{"formula": "NiSe6I2", "sg": "P-1", "xc": "rVV10", "remark": "doubtful: the gap is so narrow that the bands may be inverted", "me* [m_0]": 0.69}
{"formula": "orthorhombic HfW2TiO8", "sg": "#65", "xc": "DFT (r2SCAN)", "formation energy per atom [eV atom⁻¹]": -2.78}